Computed values

Q: What does G0W0 from r2SCAN give for AlNbPd2 [Fm-3m]?
A: The lifetime of electrons at 2 eV by G0W0 is 2.3 fs, the inelastic mean free path of electrons at 2 eV by G0W0 is 1.5 nm, the inelastic mean free path of electrons at 5 eV by G0W0 is 1.2 nm, the lifetime of holes at 2 eV by G0W0 is 4.1 fs and the inelastic mean free path of holes at 2 eV by G0W0 is 2.2 nm.

Task: estimate the HSE06+D3 result for NdBiO2Cl2 [P4/nmm] (temperature: 300).
Answer: lattice thermal conductivity along c at 300 K by the Boltzmann equation in HSE06 1.00 W/(m K)

Task: estimate the AMSET without the carriers' screening of phonons (r2SCAN's bands fitted to HSE06's, with spin-orbit coupling) result for Cs2Te3 [Cmc21].
Answer: mobility of electrons at 300 K by AMSET 46 cm²/(V s), peak power factor with electrons at 300 K by AMSET 4.8 μW/(cm K²), Seebeck coefficient with 10¹⁹ electrons per cm³ at 300 K by AMSET -257 μV/K, peak figure of merit with electrons at 300 K for an assumed lattice 0.13, mobility of electrons at 300 K by AMSET along the second-best axis 43 cm²/(V s) and rate at which polar phonons scatter electrons in the pure crystal at 300 K 93.8 per ps

Task: estimate the the Boltzmann equation for a metal (r2SCAN, scaled by Ziman's formula, with PBEsol's spin-orbit correction) result for tantalum [Im-3m].
Answer: phonon-limited resistivity at 77 K by Ziman's formula in r2SCAN, with any correction for spin-orbit coupling 2.85 μΩ cm